Simulation summary

compound  symmetry  case  theory  A_iso(¹³C) [MHz]  ¹³C anisotropic hyperfine parameter b (A∥ = a + 2b) [MHz]  Voronoi spin population of the atom [electrons]  local s-channel spin population (PAW-sphere projection) [electrons]  p-orbital spin population in the atom's PAW sphere [electrons]
4H-silicon carbide  P6₃mc, no. 186  interstitial carbon, 4H polytype, charge -1, spin 1/2, about Cs symmetry, nucleus: C with 4 Si at 1.86 to 1.89 Å, 2.79 Å from the atom with the most spin, mean of 2 alike  HSE  16.4  2.48  0.024  0.003  0.011